AlBP<sub>2</sub> [R3m, No. 160], at 2 gigapascals / GGA-PBEsol / lowest optical phonon at the zone centre (negative if imaginary) 124.5 cm⁻¹ / mean lattice thermal conductivity at 300 K 66.63 W/(m K) / lattice thermal conductivity across the c axis at 300 K 68.55 W/(m K) / lattice thermal conductivity along the c axis at 300 K 62.78 W/(m K) / mean lattice thermal conductivity at 300 K with a single isotope of each element 67.61 W/(m K)
AuCuGa4 [P4/mmm] / PET-OMat-S (machine-learned potential) / lowest optical phonon at the zone centre (negative if imaginary) 66.49 cm⁻¹
Sr<sub>2</sub>Hf<sub>3</sub>S<sub>8</sub> [C2/m, No. 12], at 6 gigapascals / r²SCAN / lowest optical phonon at the zone centre (negative if imaginary) 61.40 cm⁻¹ / mean electronic relative permittivity 6.126 / long-wavelength refractive index (mean over directions) 2.475
MgSiS<sub>3</sub> [R-3, No. 148] / r²SCAN+D3(BJ) / lowest optical phonon at the zone centre (negative if imaginary) 162.4 cm⁻¹
Ba<sub>2</sub>MnTeO<sub>6</sub> [Fm-3m, No. 225], +1.5% biaxial (001) strain at constant perpendicular cell length / MACE-MPA-0 (machine-learned potential) (remark: not the ground state) / lowest optical phonon at the zone centre (negative if imaginary) 90.10 cm⁻¹
Ni<sub>2</sub>S [Cmcm, No. 63] / r²SCAN+rVV10 / lowest optical phonon at the zone centre (negative if imaginary) 128.7 cm⁻¹
CuAg [Fd-3m] / GGA-PBEsol / lowest optical phonon at the zone centre (negative if imaginary) 70.35 cm⁻¹ / electron-phonon coupling constant λ 0.181 / electrons' mean free path at 300 K 30.52 nm
MgHfPtZn [F-43m, No. 216], (001) biaxial strain, ε = -1.5% / HSE12s / lowest optical phonon at the zone centre (negative if imaginary) 94.68 cm⁻¹
AlFeO<sub>3</sub> [Amm2, No. 38] / SevenNet-0 (machine-learned potential) (remark: not the ground state) / lowest optical phonon at the zone centre (negative if imaginary) 179.2 cm⁻¹
CsK2RbAu2P2 [Pm], -2% biaxial strain in the (001) plane / PET-MAD-S 1.6 (machine-learned potential) / lowest optical phonon at the zone centre (negative if imaginary) 50.13 cm⁻¹
RbNaMg<sub>2</sub>As<sub>2</sub> [P4mm, No. 99] / r²SCAN / lowest optical phonon at the zone centre (negative if imaginary) 74.93 cm⁻¹ / mean electronic relative permittivity 6.293 / long-wavelength refractive index (mean over directions) 2.509
strontium hexafluorogermanate (SrGeF<sub>6</sub>) [R-3m, No. 166] / LDA+U / lowest optical phonon at the zone centre (negative if imaginary) -66.11 cm⁻¹
Ta2Pd [P4/nmm] / HSE / lowest optical phonon at the zone centre (negative if imaginary) 82.75 cm⁻¹
InAl<sub>3</sub>As<sub>2</sub>Sb<sub>2</sub> [R3m, No. 160] / AM05 / lowest optical phonon at the zone centre (negative if imaginary) 38.26 cm⁻¹
In<sub>3</sub>AlN<sub>3</sub>As [Pm, No. 6] / r²SCAN / lowest optical phonon at the zone centre (negative if imaginary) 63.24 cm⁻¹
ZrWSn<sub>2</sub>S<sub>8</sub> [C2/m, No. 12] / GGA-PBEsol / lowest optical phonon at the zone centre (negative if imaginary) -47.72 cm⁻¹
In<sub>5</sub>N<sub>3</sub>P<sub>2</sub> [R-3m, No. 166] / r²SCAN / lowest optical phonon at the zone centre (negative if imaginary) 62.11 cm⁻¹
MgLaYAl [F-43m, No. 216] / HISS / lowest optical phonon at the zone centre (negative if imaginary) 145.0 cm⁻¹
AlB<sub>3</sub>Sb<sub>2</sub>As<sub>2</sub> [Cm, No. 8] / PET-OMAD-S (machine-learned potential) / lowest optical phonon at the zone centre (negative if imaginary) 65.28 cm⁻¹
Al<sub>3</sub>P<sub>2</sub>Bi [P-4m2, No. 115] / GGA-PBEsol / lowest optical phonon at the zone centre (negative if imaginary) 26.33 cm⁻¹ / mean lattice thermal conductivity at 300 K 9.034 W/(m K) / lattice thermal conductivity across the c axis at 300 K 12.42 W/(m K) / lattice thermal conductivity along the c axis at 300 K 2.255 W/(m K) / mean lattice thermal conductivity at 300 K with a single isotope of each element 9.034 W/(m K)
Na4RaP2 [R-3m] / GGA-PBEsol / lowest optical phonon at the zone centre (negative if imaginary) 57.12 cm⁻¹
bcc sulphur hexafluoride [Im-3m, No. 229] / rVV10 / lowest optical phonon at the zone centre (negative if imaginary) -42.06 cm⁻¹
Li5BrI4 [I4/mmm] / GGA-PBEsol / lowest optical phonon at the zone centre (negative if imaginary) -81.65 cm⁻¹ / mean electronic relative permittivity 4.176 / long-wavelength refractive index (mean over directions) 2.044 / birefringence (extraordinary less ordinary index) -0.012
Sc<sub>3</sub>Pd<sub>2</sub>Ni [P4/mmm, No. 123], -3% [110] uniaxial strain, lateral dimensions fixed / r²SCAN / lowest optical phonon at the zone centre (negative if imaginary) 76.41 cm⁻¹